Simulation summary

the reaction HCOOH* → HCOO* + H* on Rh(111) precovered with 9.9 F per nm², 1.01 nm² cell by harmonic transition-state theory on optB88-vdW//rev-vdW-DF2 (remark: the same calculation in rev-vdW-DF2 missed its lab check on clean surfaces' barriers; the barrier may be too high, as the path starts above the reactants' lowest state; any barrier to entering the layer is left out) → common logarithm of the reaction probability per surface collision from the gas phase at 300 °C, layer blocking not included -4.4